Task: estimate the r2SCAN result for Nb3BP (space group Cmcm).
Answer: g(E_F) 0.46 per eV per atom

Q: What does r2SCAN give for Hf₂TaRh₅ (space group Pbam, No. 55)?
A: The g(E_F) is 0.32 per eV per atom.

Task: estimate the r2SCAN result for La₂Rh₃GaSi₄ (space group P4̄m2, No. 115).
Answer: g(E_F) 0.51 per eV per atom

Task: estimate the r2SCAN result for Y₃InO (space group I4/mmm, No. 139).
Answer: g(E_F) 0.55 per eV per atom

Task: estimate the r2SCAN result for LaSc₄Si₄ (space group P2₁2₁2₁, No. 19).
Answer: g(E_F) 0.72 per eV per atom

Task: estimate the r2SCAN result for Sc₃NiAl₃Sn₂ (space group P6̄2m, No. 189).
Answer: g(E_F) 0.59 per eV per atom

Q: What does r2SCAN give for NbNi₄Zn₅ (space group P4/mmm, No. 123)?
A: The g(E_F) is 0.51 per eV per atom.

Q: What does r2SCAN give for SmCo₂In (space group Pmma, No. 51)?
A: The g(E_F) is 0.63 per eV per atom.

Q: What does r2SCAN give for Ag₂Au₉Zn₄ (space group P3̄m1, No. 164)?
A: The g(E_F) is 0.28 per eV per atom.

Q: What does r2SCAN give for Y7Pd2Zn (space group P4/mbm)?
A: The g(E_F) is 1.15 per eV per atom.

Task: estimate the r2SCAN result for TiCoCu (space group Cmcm).
Answer: g(E_F) 0.28 per eV per atom

Task: estimate the r2SCAN result for PdBi (space group Cmc2₁, No. 36).
Answer: g(E_F) 0.41 per eV per atom